Computed values

Task: estimate the DFT (PBEsol) result for intermetallic Sr4Ca4MgAg3 in No. 1.
Answer: E_f -0.15 eV/atom

Task: estimate the PBEsol+D3(BJ) result for InGeTe3 in P-31m (remark: doubtful: it includes the strain energy of another functional's geometry).
Answer: E_f -0.10 eV/atom